{"compound": "Ti4V2O9", "space_group": "P-3c1, no. 165", "system": "(01-12) slab", "method": "DFT (r2SCAN)", "adsorption energy of whole H2 in r2SCAN [eV]": -0.33}